Computed values

DFT-PBE gives Li$_{4}$In$_{3}$I$_{13}$ (lithium indium iodide) (space group P-43m) a calculated bandgap energy of 1.71 eV. DD-r²SCANH with spin-orbit coupling gives KGe$_{2}$N$_{3}$ (space group Pbcn) a calculated bandgap energy of 4.01 eV.